Computed values

According to DFT-r2SCAN, the (010) CsFH2Na2 surface (Immm) (9.2-Å-thick slab) has an E_vac − E_VBM of 4.14 eV.
At the DFT-PBEsol level, the (11-20) ordered In0.75Al0.25As surface (P3m1) (8.4-Å-thick slab) shows an E_vac − E_VBM of 5.22 eV.
At the DFT-r2SCAN level, a 2D sheet of BrLuO shows an E_vac − E_VBM of 7.46 eV.
According to HSE12, the (100) CdSSe4Zn4 surface (I-4m2) (4.0-Å-thick slab) has an E_vac − E_VBM of 6.38 eV.
According to DFT-PBEsol, the (100) surface of CsVSSe2 (P-1) (10.9 Å film) has an E_vac − E_VBM of 3.94 eV.
According to HISS+SOC, the (100) beta-HfS3Sr surface (10.6-Å-thick slab) has an E_vac − E_VBM of 7.05 eV.
At the DFT (LDA) level, the (11-20) CaLaPTe surface (R3m) (15.1-Å-thick slab) shows an E_vac − E_VBM of 4.11 eV.
According to HSEsol, the (100) Al4AsGaSb4 surface (Imm2) (6.4-Å-thick slab) has an E_vac − E_VBM of 5.40 eV.
According to vdW-DF-C09, a 2D sheet of S2Sb4SeTe3 (Cm) (layer count 2) (remark: doubtful) has an E_vac − E_VBM of 5.96 eV.
According to DFT-HSE06, the (100) Br2Cl2MgRb2 surface (I4/mmm) (5.0-Å-thick slab) has an E_vac − E_VBM of 6.82 eV.
According to DFT-HSE06, the (100) AlHfNbO6 surface (P42nm) (7.0-Å-thick slab) has an E_vac − E_VBM of 8.53 eV.
According to TASK, the (010) MgPb3S3Se surface (Cm) (4.1-Å-thick slab) has an E_vac − E_VBM of 5.15 eV.
According to HISS, the (001) AlGa2InO6 surface (C2/c) (7.8-Å-thick slab) has an E_vac − E_VBM of 7.95 eV.
According to HLE17, a neutral titanium antisite on the hafnium site (Ti(Hf)) (site 2 of 4) in a sheet of Hf4SSe9Ti (30-atom host supercell) has an E_vac − E_VBM of 7.20 eV.
According to DFT-r2SCAN, the (0001) BMg3N3 surface (P63/m) (4.5-Å-thick slab) has an E_vac − E_VBM of 4.96 eV.
According to vdW-DF3-opt1, a 2D sheet of S6SnTiZr has an E_vac − E_VBM of 6.52 eV.
According to DFT-HSE06, the (010) ordered AlP0.6As0.4 surface (Cm) (7.8-Å-thick slab) has an E_vac − E_VBM of 6.09 eV.
According to DFT-HSE06, the (11-20) AsGaSZn surface (R3m) (9.8-Å-thick slab) has an E_vac − E_VBM of 5.86 eV.
At the DFT-r2SCAN level, the (010) BaS3Sn surface (Pnma) (3.9-Å-thick slab) shows an E_vac − E_VBM of 6.60 eV.
According to DFT-r2SCAN, the (100) surface of NaMg2AlS4 (I-42m) (6.0 Å film) has an E_vac − E_VBM of 5.97 eV.
According to DFT-HSE06, the (010) surface of SnGe3 (Imm2) (6.8 Å film, hydrogen-capped) has an E_vac − E_VBM of 4.68 eV.
At the MGGAC level, the (11-20) NdRbS2 surface (R-3m) (4.1-Å-thick slab) shows an E_vac − E_VBM of 5.15 eV.
According to r2SCAN+D3(BJ), the (11-20) surface of CdCN2 (R-3m) (5.3 Å film) has an E_vac − E_VBM of 5.12 eV.
According to HSE06@PBE, the (001) surface of monoclinic ZrO2 (P21/c) (7.8 Å film) has an E_vac − E_VBM of 8.37 eV.